Cl2Ge (Pnma); r²SCAN+rVV10; ΔHf: -0.93 eV atom⁻¹
scandium lead carbide Sc4Pb2C (I4/mmm); r2SCAN; ΔHf: -0.76 eV atom⁻¹